Formula  Case  Theory  Remark  Relative weight of the specified vibration in the band [%]
bare Rh(111) surface  band of the up-and-down vibration of H bonded to three Rh (one mode per cell) at the reacting site before the step NMe2* + H* → HNMe2 (earlier: HNMe2 dissociates at a bond to H), 1.0 nm² cell  r²SCAN+rVV10  -  79
hydroxylated monoclinic HfO2(-111) with terminal and bridging OH densities of 2.3 and 2.3 nm⁻² respectively  band of the Hf-N stretch of NH bonded to C and Hf (mixed with the skeletal bend at C bonded to two C and N; skeletal bend at Hf bonded to N and six O; the lower in wavenumber of 2 such; one mode per cell) at the reacting site after the step OH* + aniline → NHPh* + H2O, 1.3 nm² cell  r²SCAN+rVV10  the product may have lower forms; less sure, as it couples to atoms that were held  28
bare α-quartz SiO2(0001), closed by siloxane bridges  band of the Hf-N stretch of N bonded to two C and Hf (mixed with the torsion of CH3 bonded to C; one mode per cell) at the reacting site after the step Hf(NEtMe)4 → Hf(NEtMe)3* + NEtMe*, 1.4 nm² cell  r²SCAN+rVV10  the product may have lower forms  31
Si(100)-(2×1):H with one H bonded to each Si of every dimer  band of the Si-Cl stretch of Cl bonded to Si (mixed with the Si-Si stretch of Si bonded to three Cl and Si; one mode per cell) at the reacting site after the step Si-H* + SiCl4 → Si-SiCl3* + HCl, 1.2 nm² cell  r²SCAN+rVV10  the product may have lower forms  55
bare Ru(0001)  band of the skeletal bend at O bonded to Al, C and Ru (mixed with the rock of CH3 bonded to C; the higher in wavenumber of 2 such; one mode per cell) at the reacting site after the step AlMe2(OiPr) → AlMe(OiPr)* + Me*, 1.0 nm² cell  r²SCAN+rVV10  the product may have lower forms  30
bare Al(111)  band of the rock of CH3 bonded to Si (mixed with the antisymmetric Si-C stretch of CH3 bonded to Si; the 2nd highest in wavenumber of 3 such; 2 modes per cell) at the reacting site after the step SiMe3(NMe2) → SiMe3* + NMe2*, 1.1 nm² cell  r²SCAN+rVV10  the product may have lower forms  57
AlN(10-10) with 1 ML NH2 atop surface Al and 1 ML H atop surface N (one per site)  band of the rock of CH3 bonded to N (mixed with the rock of CH3 bonded to C; the higher in wavenumber of 2 such; 3 modes per cell) at the reacting site after the step N-H* + Hf(NEtMe)4 → N-Hf(NEtMe)3* + HNEtMe, 0.9 nm² cell  r²SCAN+rVV10  noisy force constants; the product may have lower forms  36
bare Mo(110) surface  band of the skeletal bend at CH bonded to two C and three Mo (the 3rd highest in wavenumber of 5 such; one mode per cell) at the reacting site after the step Pt(MeCp)Me3 → Pt(MeCp)Me2* + Me*, 1.1 nm² cell  r²SCAN+rVV10  other bonds also changed, which the equation doesn't show; the product may have lower forms  20
(0001)-oriented α-Al2O3 with a hydroxylated surface (15.3 bridging OH sites/nm²)  band of the symmetric Mo-F stretch of F bonded to Mo (mixed with the Al-O stretch of OH bonded to two Al; bend of OH bonded to two Al; one mode per cell) at the reacting site before the step O-H* + O-MoF5* → (O)2MoF4* + HF (earlier: MoF6 binds at O-H and loses F as HF), 1.4 nm² cell  r²SCAN+rVV10  less sure, as it couples to atoms that were held  33
a-InGaZnO4 with 6.9 surface OH sites per nm²  band of the bend of NH bonded to C and Si (mixed with the antisymmetric deformation of CH3 bonded to C; the higher in wavenumber of 2 such; one mode per cell) at the reacting site before the step O-H* + O-SiH2(NHtBu)* → (O)2SiH2* + tBuNH2 (earlier: SiH2(NHtBu)2 binds at O-H and loses NHtBu as tBuNH2), 1.2 nm² cell  r²SCAN+rVV10  one small patch, and a learned potential made the glass  52